DFT results

With PET-MAD-S 1.6 (machine-learned potential), we obtain for Al3GaN3P (space group Cm, #8) (+3% biaxial strain in the (010) plane, other dimensions held) a lowest optical phonon at the zone centre (negative if imaginary) of 148.7 cm⁻¹.
With PET-OMAD-S (machine-learned potential), we obtain for Al2CoFe (space group Fm-3m, #225) (at 15 GPa) a longitudinal speed of sound in a polycrystal of 8.166 km/s, a transverse speed of sound in a polycrystal of 4.666 km/s and an elastic Debye temperature of 704.0 K.
Calculations on SrKAs (space group F-43m, #216) with DFT-LDA yield a calculated smallest direct gap of 1.429 eV.
Calculations on W3Ti5 (space group Cmmm, #65) with MS-PBEl yield a density of states within about 0.2 eV of the Fermi level of 1.202 states/eV per atom.
Calculations on plumbic oxide (space group I41/amd, #141) (-3% biaxial strain in the (100) plane) with DFT (r2SCAN) yield a lattice constant c of 10.43 Å, a density of 8.596 g/cm³, a mean distance to the nearest neighbour of 2.117 Å, a shortest distance from Pb to its first shell of neighbours of 2.114 Å, a longest distance from Pb to its first shell of neighbours of 2.199 Å and a strain normal to the (100) plane of 2.258 %. Experiment gives unstrained PbO2 (plattnerite (tetragonal), P42/mnm) a density of 9.4 g/cm³.
Calculations on β-tellurium(VI) oxide (-3% biaxial strain in the (0001) plane, other dimensions held) with DFT (PBEsol) yield an energy relative to the unstrained cell of 14.42 meV/atom and a mean in-plane stress, positive in tension of -6.572 GPa.
With hybrid DFT (HSE06), we obtain for GaNi2Mn (space group P4/mmm, #123) (on the lattice of MnIr2Ga) a net magnetic moment of 1.5 μB/atom. In experiments on unstrained GaNi2Mn (L21, Fm-3m), the saturation moment per atom is 1.04 μB (spontaneous magnetisation at 4.2 or 5 K).
Calculations on YScN2 (space group Pmm2, #25) with DFT (PBEsol) yield a density of 5.264 g/cm³, a mean distance to the nearest neighbour of 2.295 Å, a lattice constant a of 3.295 Å, a lattice constant b of 4.690 Å, a lattice constant c of 9.913 Å and a mean distance from the Y site to its 6 nearest neighbours of 2.369 Å.
Calculations on cadmium silicon diphosphide (space group I-42d, #122) (+0.5% uniaxial strain along [100]) with hybrid DFT (HSE06) yield a lattice constant c of 10.46 Å, a density of 3.950 g/cm³, a mean distance to the nearest neighbour of 2.334 Å, a shortest distance from Si to its first shell of neighbours of 2.255 Å, a longest distance from Si to its first shell of neighbours of 2.257 Å and a mean transverse strain of -0.170 %. Measurements on unstrained CdSiP2 (I-42d) find a density of 3.97 g/cm³ (298 K, pycnometry). Measurements on unstrained CdSiP2 (tetragonal, I-42d) find a = 5.678, c = 10.423 Å.
Calculations on Sc5AlN6 (space group P2/m) with DFT (r2SCAN) (remark: without LO-TO splitting) yield a highest zone-center phonon frequency of 700 cm-1.
Calculations on Hg5Cd2Te7 (space group R3m, #160) with PET-OMat-S (machine-learned potential) yield a shear modulus (Hill average) of 15.28 GPa, a Young's modulus (Hill average) of 39.91 GPa, an elastic constant C11 of 58.84 GPa, an elastic constant C12 of 23.78 GPa, an elastic constant C13 of 20.04 GPa and an elastic constant C33 of 62.94 GPa.
Calculations on AlCa3O (space group Pm-3m, #221) with DFT (PBEsol) yield a density of states within about 0.2 eV of the Fermi level of 0.715 states/eV per atom.